Simulation summary

Calculations on the (110) face of tetragonal V$_{2}$RhPd$_{2}$ in I4/mmm, no. 139 (7.6 Å thick film) with r2SCAN+SOC (remark: doubtful: it includes the strain energy of another functional's geometry) yield a surface formation energy of 2.4 J/m^2.